Computed values

crystal, experimental value, method, lattice constant c [Å]
1T-zirconium disulfide, c = 5.83 Å, r2SCAN, 6.103